At the DFT-r2SCAN level, orthorhombic MoRh₂Pt [Amm2, #38] shows an absorption of a small sphere in water (400 to 700 nm) of 5.7 μm²/μm³ and an absorption of a small sphere in water (700 to 1350 nm) of 2.5 μm²/μm³.